DFT results

r2SCAN run on Zn5Se4S [R3m] finished: mean linear thermal expansion (1000 K) = 8.5 ppm/K, mean linear thermal expansion (1300 K) = 8.5 ppm/K
r²SCAN+rVV10 run on kawazulite (Bi2Te2Se) finished: mean linear thermal expansion (100 K) = 11.9 ppm/K, mean linear thermal expansion (200 K) = 13.1 ppm/K, mean linear thermal expansion (300 K) = 13.3 ppm/K, mean linear thermal expansion (400 K) = 13.4 ppm/K, mean linear thermal expansion (500 K) = 13.4 ppm/K, mean linear thermal expansion (700 K) = 13.5 ppm/K
r2SCAN run on L12 MnPt3 [Pm-3m] finished: mean linear thermal expansion (1000 K) = 10.6 ppm/K, mean linear thermal expansion (1300 K) = 10.8 ppm/K
r2SCAN run on hexagonal La3NiInS7 [P6_3, No. 173] finished: mean linear thermal expansion (100 K) = 5.4 ppm/K, mean linear thermal expansion (200 K) = 8.4 ppm/K, mean linear thermal expansion (300 K) = 9.2 ppm/K, mean linear thermal expansion (400 K) = 9.6 ppm/K, mean linear thermal expansion (500 K) = 9.7 ppm/K, mean linear thermal expansion (700 K) = 9.9 ppm/K